DFT results

With GGA-PBEsol, we obtain for tetragonal UNi₂P₂ (100) [I4/mmm, no. 139] (film thickness 5.6 Å) (remark: doubtful) an electron work function of 4.01 eV.

With HSE, we obtain for a Te atom occupying a P lattice site (TeP) in a sheet of RhPCl₂ (1-in-9 replacement) a theoretical maximum gap around the Fermi energy of 1.347 eV, a theoretical highest occupied to lowest unoccupied eigenvalue gap of 1.028 eV, a total spin magnetic moment of the cell of 1 μB and a maximum atom-resolved spin moment of 0.327 μB.

Calculations on a N atom occupying a C lattice site (NC) (5-fold site) in orthorhombic ordered Cs₀.₅Na₀.₅C [Pbcm, no. 57] (1-in-16 replacement) with HSE yield a theoretical maximum gap around the Fermi energy of 3.770 eV, a theoretical highest occupied to lowest unoccupied eigenvalue gap of 0.171 eV, a total spin magnetic moment of the cell of 1 μB and a maximum atom-resolved spin moment of 0.077 μB.

With r²SCAN, we obtain for LaAu2Zn2 [I4/mmm] an atomic volume of 20.9 Å³ per atom.

Calculations on rhombohedral BaOsF₆ [R3̄, no. 148] with SevenNet-l3i5+D3(BJ) (machine-learned potential) yield an atomic volume of 14.5 Å³ per atom.

Calculations on a slab model of the (110) surface of MgScZr₂ (approx. thickness 9 Å, Zn instead of the outermost Mg) with HSE yield an electron work function of 3.25 eV.

With HSE, we obtain for NaSO2Br [P21/m] a theoretical lowest direct bandgap of 2.557 eV and a reciprocal of the direction-averaged inverse hole effective mass of 0.782 mₑ.

Calculations on a (111) film of Cr2Pt6B (about 14 Å thick (on the ordered crystal's own axes), with V for the outermost Cr) with HSE yield a total magnetic moment per atom of 0.68 Bohr magnetons per atom.

Calculations on a neutral In-on-Sc antisite defect (InSc) (site 3 of 5) in monoclinic Sc₅In₂GaN₈ [Cm, no. 8] (supercell of 32 atoms) with PBE0 yield a theoretical maximum gap around the Fermi energy of 3.316 eV and a theoretical highest occupied to lowest unoccupied eigenvalue gap of 3.316 eV.

With HSEsol, we obtain for tetragonal ThCo₉Si₂ [I4₁/amd, no. 141] a N(E) within ~0.4 eV of E_F of 0.420 states/eV per atom, a spin polarization near E_F of -17.77 % and a maximum atom-resolved spin moment of 1.718 μB.

With r²SCAN, we obtain for a neutral missing Ga atom (VGa) in monoclinic AgGaSe₂O₈ [C2/m, no. 12] (supercell of 48 atoms) a mean radial displacement of the defect's first coordination shell (positive outward) of 0.216 angstrom and a maximum host-atom displacement Δr_max of 0.604 angstrom.

With HSE, we obtain for cubic NaCaCoH₆ [F4̄3m, no. 216] an atomic volume of 9.4 Å³ per atom.